VTiGe$_{4}$ (C2/m)
functional: DFT-r2SCAN
average distance from the Ti site to its 10 nearest neighbors: 2.757 angstrom